Calculated properties

Task: estimate the r2SCAN result for Ag₁₄AuIn (space group Amm2, orthorhombic).
Answer: nearest neighbours (Ag–Ag) 2.88 Å and nearest neighbours (Au–In) 2.90 Å

Q: What does r2SCAN give for NiRhCu2 (space group C2/m)?
A: The nearest neighbours (Cu–Cu) is 2.51 Å, the nearest neighbours (Ni–Cu) is 2.53 Å and the nearest neighbours (Ni–Rh) is 2.55 Å.

Task: estimate the r2SCAN result for KB₅O₇(OH)₂ (space group P2₁/c, monoclinic).
Answer: nearest neighbours (H–O) 0.97 Å, nearest neighbours (B–O) 1.34 Å and nearest neighbours (K–O) 2.67 Å

Q: What does r2SCAN+rVV10 give for Tl₂BiPuSe₄ (space group P2/m, monoclinic)?
A: The nearest neighbours (Pu–Se) is 2.93 Å, the nearest neighbours (Bi–Se) is 2.96 Å and the nearest neighbours (Tl–Se) is 3.26 Å.

Task: estimate the r2SCAN+rVV10 result for Cs₃Pb₂I₃Br₄ (space group Immm, orthorhombic).
Answer: nearest neighbours (Pb–Br) 2.91 Å, nearest neighbours (Pb–I) 3.14 Å, nearest neighbours (Cs–Br) 3.51 Å and nearest neighbours (Cs–I) 3.94 Å

Task: estimate the r2SCAN+rVV10 result for C₂₄H₄₂As₂Cl₂Pt (space group P-1, triclinic).
Answer: nearest neighbours (C–H) 1.08 Å, nearest neighbours (C–C) 1.33 Å, nearest neighbours (C–As) 1.96 Å and nearest neighbours (Pt–Cl) 2.32 Å

Q: What does r2SCAN give for Sc₅Al₂Sb (space group I4/mcm, tetragonal)?
A: The nearest neighbours (Sc–Al) is 2.84 Å and the nearest neighbours (Sc–Sb) is 2.98 Å.

Task: estimate the r2SCAN result for Mg₂PtIn (space group P6₃/mmc, hexagonal).
Answer: nearest neighbours (Pt–In) 2.67 Å and nearest neighbours (Mg–Pt) 2.77 Å

Task: estimate the r2SCAN+U result for BaTi10O20 (space group P-1).
Answer: nearest neighbours (Ti–O) 1.88 Å and nearest neighbours (Ba–O) 2.93 Å

Task: estimate the r2SCAN result for Li₂MnPtO₆ (space group C2, monoclinic).
Answer: nearest neighbours (Mn–O) 1.87 Å, nearest neighbours (Pt–O) 1.95 Å and nearest neighbours (Li–O) 2.05 Å

Task: estimate the r2SCAN result for Mg5Pt4In (space group P4/mmm).
Answer: nearest neighbours (Mg–Pt) 2.70 Å and nearest neighbours (In–In) 3.02 Å

Task: estimate the r2SCAN result for La₂Ni₂Zn₃Al (space group Cm, monoclinic).
Answer: nearest neighbours (Ni–Al) 2.49 Å, nearest neighbours (Ni–Zn) 2.52 Å and nearest neighbours (La–Ni) 2.58 Å

Q: What does r2SCAN give for V₃FeRh₄ (space group Pmc2₁, orthorhombic)?
A: The nearest neighbours (V–Fe) is 2.40 Å, the nearest neighbours (V–V) is 2.50 Å and the nearest neighbours (V–Rh) is 2.59 Å.

Q: What does r2SCAN give for Ti₅IrPt₄ (space group P4/mmm, tetragonal)?
A: The nearest neighbours (Ti–Ir) is 2.69 Å and the nearest neighbours (Ti–Pt) is 2.78 Å.

Task: estimate the r2SCAN result for ZrRh₆Ge₃P (space group P-6m2, hexagonal).
Answer: nearest neighbours (Rh–P) 2.36 Å, nearest neighbours (Rh–Ge) 2.40 Å and nearest neighbours (Zr–Ge) 3.03 Å

Q: What does r2SCAN give for alpha-LiUO₂(AsO₄)?
A: The nearest neighbours (As–O) is 1.68 Å, the nearest neighbours (U–O) is 1.77 Å and the nearest neighbours (Li–O) is 1.92 Å.